Simulation summary

Within r2SCAN-L, Br on the N site (Br_N) (site 2 of 2) in Al8C3N4 (space group R-3m, #166) (doped with 25% bromine) is found to have a density of states within about 0.4 eV of the Fermi energy of 0.118 states/eV per atom.
Within GGA-PBEsol, Bi on the Co site (Bi_Co) in Heusler Co2FeGe (space group Fm-3m, #225) (substituted fraction x = 1/16) is found to have a density of states within about 0.4 eV of the Fermi energy of 1.042 states/eV per atom, a spin polarization near EF of -62.88 %, a total magnetic moment per cell of 41 μ_B and a maximum spin magnetic moment on a single atom of 2.790 μ_B.
intermetallic Mg7InSn2 (space group I4/mmm, #139) was studied in HSE06 hybrid DFT, where its density of states within about 0.4 eV of the Fermi energy equals 0.198 states/eV per atom.
Within AM05, Sr5Ge3 (strontium germanide) (space group I4/mcm, #140) (remark: doubtful: the average over energy may be far from the value at the Fermi level itself, and can even change the other way) is found to have a density of states within about 0.4 eV of the Fermi energy of 0.554 states/eV per atom.
In on the Sn site (In_Sn) in intermetallic La3Y2Sn3 (space group P6_3/mcm, #193) (substituted fraction x = 1/12) was studied in r2SCAN meta-GGA, where its density of states within about 0.4 eV of the Fermi energy equals 0.865 states/eV per atom.
Within GGA-PBEsol, Au on the Pt site (Au_Pt) in intermetallic HfCoPt2 (space group P4/mmm, #123) (doped with 6.25% gold) is found to have a density of states within about 0.4 eV of the Fermi energy of 0.600 states/eV per atom, a spin polarization near EF of -50.83 %, a total magnetic moment per cell of 5.707 μ_B and a maximum spin magnetic moment on a single atom of 0.764 μ_B.
Within mBEEF, intermetallic TaW3Mo2 (space group P4/mmm, #123) is found to have a density of states within about 0.4 eV of the Fermi energy of 0.450 states/eV per atom.
Within HSE06 hybrid DFT, AlAsGa4N2P2 (space group Pm, #6) is found to have a density of states within about 0.4 eV of the Fermi energy of 0.041 states/eV per atom.
Within HISS, neutral interstitial Si (Si_i) in SSc2Si (space group Cmcm, #63) (cell size N_atoms = 32) is found to have a density of states within about 0.4 eV of the Fermi energy of 0.347 states/eV per atom.
Ca on the Ba site (Ca_Ba) in Ba2Nb5O9 (barium niobium oxide) (space group P4/mmm, #123) (substituted fraction x = 1/4) was studied in GGA-PBEsol, where its density of states within about 0.4 eV of the Fermi energy equals 0.202 states/eV per atom.
Bi on the Nb site (Bi_Nb) (site 5 of 5) in CCrN5Nb5 (space group Pm, #6) (substituted fraction x = 1/10) was studied in GGA-PBEsol (remark: not the ground state), where its density of states within about 0.4 eV of the Fermi energy equals 0.410 states/eV per atom, its spin polarization near EF equals 8.13 %, its total magnetic moment per cell equals 5.549 μ_B and its maximum spin magnetic moment on a single atom equals 2.396 μ_B.
intermetallic Ba2LaAu (space group P4mm, #99) was studied in GGA-PBEsol, where its density of states within about 0.4 eV of the Fermi energy equals 1.310 states/eV per atom.